According to HSE06, Mn₂O₅Ti (space group Cmc2₁) has a volume of 11.3 A^3/atom.